DFT results

1. MoWAl (No. 42): r2SCAN calculated E_gap 0.00 eV
2. HfMn3CuZn (R3m): PBEsol+SOC D(E) averaged from about 0.4 eV below to about 0.4 eV above EF 0.996 states/eV per atom